- clean (0001)-oriented α-Al$_{2}$O$_{3}$ surface, surface Al atom (bonded to 3 O, and to I of the adsorbate; 0.5 Å above the adsorbate-free surface's top heavy atom) beside reacted HfI4 (split into HfI3 (on Al and O) and I (on Al)), at a coverage of 0.73/nm²: HSE06 ΔSCF on r2SCAN+rVV10 geometries (remark: its lab check passed, but had no case like this; its calibration, in a metal, may not carry over; other products may be lower) Al 2p3/2 core-level binding energy (CLBE, from the surface's pre-adsorption vacuum level, aligned to one measured peak) 77.71 eV
- Cu$_{2}$O(100) with 5.6 bridging OH/nm² (model of native copper oxide), reaction O-H* + RuO4 → O* and (RuO4·H)*, supercell area 1.43 nm², p$_{gas}$ = 10 Pa: transition-state theory on r2SCAN+rVV10 (remark: this method missed its lab check on sticking probabilities; an electron probably moves on adsorption; its electronic state is in doubt; the product can fall back, so it assumes a further step that takes 1 s) base-10 logarithm of the per-site net rate in s⁻¹ at 150 °C, assuming no competing reactions -7.6, base-10 logarithm of the per-site net rate in s⁻¹ at 250 °C, assuming no competing reactions -6.4, base-10 logarithm of the per-site net rate in s⁻¹ at 350 °C, assuming no competing reactions -5.5, base-10 logarithm of the per-site net rate in s⁻¹ at 450 °C, assuming no competing reactions -4.9
- gas-phase reaction SbH2(NiPr2) → SbH + HNiPr2: PBE0-D3(BJ) (remark: not checked against measurements; the products need a change of spin) single-step barrier height in enthalpy at 298 K 153.4 kJ/mol, molar entropy of activation for one step at 298 K and 1 bar -4 J/(mol K)
- gaseous AsPhCl2, name: dichloro(phenyl)arsine: ωB97M-V//ωB97X-D3(BJ) E(cation//cation) − E(cation//neutral) -0.43 eV, E(anion//anion) − E(anion//neutral) -1.41 eV
- SiC (P6$_{3}$mc), bismuth occupying the silicon site at a single Shockley fault with (3,1) stacking on the (0001) plane, 4H host, Zhdanov sequence running toward the Si-terminated surface, +1 charge state, energy zero at its bulk hexagonal site on the polar SF's lower-energy side: HSE06 on r2SCAN geometries (VASP) (remark: not checked against measurements; uncertain by about 0.005 eV from the potential step across the fault) E$_{site}$ (cubic stacking, 0.9 Å from the fault midplane toward the anion face) 0.076 eV, segregation energy in a hexagonally stacked layer 1.6 Å from the fault centre towards the cation face 0.081 eV, segregation energy in a hexagonally stacked layer 4.1 Å from the fault centre towards the cation face 0.077 eV
- an extra Mo atom in borosilicate glass with four B to 15 Si, charge +2, Fermi level at mid-gap, mean over cells' lowest sites: r2SCAN (remark: not checked against measurements; the glass is a bond-switching model) formation energy with μ_Mo = E(bulk Mo) 5.57 eV, solution energy (atomic Mo reference) -0.04 eV
- ferroelectric LiTaO$_{3}$ (R3c), ruthenium substitutional on lithium: HSE06 (remark: less sure for a partly filled d or f shell; the host's gap is unsure) charge-state transition level (+/-) referenced to the VBM 4.83 eV, charge-state transition level (+/-) under the CBM 0.66 eV
- product complex of the gas-phase reaction Ru(C2H5)Cp(CO)2 + Si(NH2)4 → Ru(NH2)Cp(CO)2 + Si(NH2)3(CH2CH3), singlet; second reactant: a molecular model of an amino group; surface modeled: silicon nitride: ωB97X-D3(BJ) r(Ru–C) of the scissile bond 4.48 Å, Mayer bond order of the Ru–C bond broken in the reaction 0.00, r(Si–N) of the scissile bond 4.19 Å, Mayer bond order of the Si–N bond broken in the reaction 0.00, separation of the ruthenium and nitrogen atoms between which the reaction forms a bond 2.09 Å, Ru-N Mayer bond order (bond formed by the reaction) 0.80
- dissociative attachment of a free electron to ZnCl(NC$_{4}$H$_{8}$) (gas phase, products Zn(NC$_{4}$H$_{8}$)⁻ and Cl), ligand: pyrrolidino: B2GP-PLYP-D3(BJ)//ωB97X-D3(BJ) (remark: not checked against measurements) minimum energy thermochemically required for the reaction at 0 K 3.16 eV
- shorted capacitor of monoclinic (P21/c) Hf0.5Zr0.5O2 (001) between Si-ended CoSi2(001) electrodes, 8 cation planes thick, ordered alloy, clamped to the polar phase's lattice, twofold axis a along the polar phase's long axis, fluorite-type CoSi2 strained to fit the film, abrupt single-domain model: r2SCAN+rVV10 (remark: not checked against measurements; the electrode is strained by up to 5.1%) total energy referenced to the corresponding polar-phase capacitor -14 meV per formula unit, part of the energy relative to the polar capacitor that comes from the two interfaces and the field 0.20 J/m²
- gas-phase reaction Ta(NEt)Et3 → Ta(NEt)HEt2 + C2H4: r2SCAN-D4//PBE0-D3(BJ) (remark: not checked against measurements) heat of reaction at 298 K (ΔH, negative if exothermic) 126.6 kJ/mol
- N_O in a-InGaZnO$_{4}$ (cooling rate 270 K/ps), O site originally coordinated by Zn (1.93 Å) and two In (2.06, 2.13 Å), E$_{F}$ at the CBM, referenced to ½N$_{2}$ and ½O$_{2}$: DD-PBE0 (remark: a learned potential made the glass; not checked against measurements, and a related check on crystals missed; one site in one model) defect formation energy, q = -1 4.38 eV
- amorphous Si$_{3}$N$_{4}$, surface groups: 4.3 NH$_{2}$/nm² + 4.3 NH/nm², reaction N-H* + Hf(MeCp)2Me(OMe) → N-Hf(MeCp)2Me* + MeOH (Hf(MeCp)2Me(OMe) = methoxo(methyl)bis(methylcyclopentadienyl)hafnium), 1.16 nm² surface unit cell: r2SCAN+rVV10 (remark: not checked against measurements; its edge-sharing tetrahedra may be unusually reactive; one patch of a glass that a learned potential made; the slab has a lower form) final-state energy with products adsorbed, relative to reactants at infinite separation -0.44 eV, ΔE$_{rxn}$ (separated reactants → separated products) -0.12 eV, energy of desorption of the volatile product 0.32 eV
- reaction Al(iPr-amd)I* → Al(iPr-amd)* + I* on Al/Co-terminated CoAl(110), iPr-amd: N,N'-diisopropylacetamidinate: harmonic transition-state theory on rev-vdW-DF2 (remark: this method missed its lab check on barriers; a bond is so stretched that an adsorbate may be little more than its pieces) log10(k$_{f}$/s⁻¹) at 200 °C 8.3, log10(k$_{f}$/s⁻¹) at 300 °C 9.0, log10(k$_{f}$/s⁻¹) at 400 °C 9.6
- Ti(CH$_{2}$)Cl$_{3}$/TiN(100) with mixed N/Ti termination: RPBE//rev-vdW-DF2 (remark: the same calculation in rev-vdW-DF2 missed its lab check) formation energy (reference phases: Ti(s), CH$_{4}$(g), HCl(g), H$_{2}$(g)) -3.77 eV
- one Pt atom on free-standing monolayer 1H-WSe2 with one Se vacancy in the upper face: r2SCAN+rVV10 (remark: this method missed its lab check) −ΔE$_{ads}$ at the most stable site, relative to the free atom 6.10 eV, relative energy of the permeation transition state (reference: isolated atom) -1.09 eV, energy at the most stable site relative to bulk Pt 0.01 eV, relative energy of the pass-through transition state (zero: Pt atom in its bulk) 5.02 eV, energy of the lowest-energy site referenced to the adatom on the pristine sheet -3.41 eV, energy relative to an adatom on the pristine sheet at the transition state for passing through 1.60 eV